Computed values

r2SCAN predicts that orthorhombic BiMoAs in Cmc2₁ has an atomic volume of 21.0 A^3/atom.